1. zinc-blende indium antimonide (space group F-43m, cubic): LAK bulk elastic modulus 38 GPa; vs expt.: bulk modulus = 47 GPa (zincblende)
2. In2ScAl2N5 (space group R3m): PET-OMat-S (machine-learned potential) bulk elastic modulus 144 GPa
3. TiPt<sub>2</sub>PdSi<sub>4</sub> (space group Pm, monoclinic): PET-OMat-S (machine-learned potential) bulk elastic modulus 147 GPa
4. ZnHg<sub>5</sub>S<sub>6</sub> (space group Pm, monoclinic): Stillinger-Weber (force field) bulk elastic modulus 69 GPa
5. NaIn<sub>5</sub>S<sub>8</sub> (space group F-43m, cubic): PBE bulk elastic modulus 52 GPa
6. Nb<sub>2</sub>S<sub>5</sub> (space group I4/mmm, tetragonal): SevenNet-0 (machine-learned potential) bulk elastic modulus 68 GPa
7. Ga<sub>3</sub>ScO<sub>6</sub> (space group R3, rhombohedral), on the lattice of Ga3AlO6: PBE bulk elastic modulus 263 GPa
8. Cu3Au-type CdPt<sub>3</sub>: PBE (remark: doubtful) bulk elastic modulus 191 GPa
9. cubic sodium antimonide (space group Fm-3m, cubic): PET-OMAD-S (machine-learned potential) bulk elastic modulus 22 GPa
10. ordered Si<sub>0.5</sub>Sn<sub>0.5</sub> (space group Pmma, orthorhombic): SevenNet-l3i5 (machine-learned potential) bulk elastic modulus 59 GPa
11. ordered Sn<sub>0.25</sub>Ge<sub>0.25</sub>Si<sub>0.5</sub>O<sub>2</sub> (space group Cmm2, orthorhombic): SevenNet-l3i5+D3(BJ) (machine-learned potential) bulk elastic modulus 232 GPa
12. NaLiZrMoO6 (space group R3): PET-MAD-S 1.6+D3(BJ) (machine-learned potential) bulk elastic modulus 95 GPa
13. LuCu2InO4 (space group P-3m1): PBE bulk elastic modulus 120 GPa
14. ordered In<sub>0.5</sub>Al<sub>0.5</sub>P<sub>0.5</sub>As<sub>0.5</sub> (space group Pmm2, orthorhombic), on the lattice of InGaPAs: PET-OMat-S (machine-learned potential) bulk elastic modulus 60 GPa
15. Mn3Pt (space group Pm-3m): PBEsol (remark: not the ground state) bulk elastic modulus 293 GPa
16. LiAlSn2P4 (space group I-4): PET-OMat-S (machine-learned potential) bulk elastic modulus 53 GPa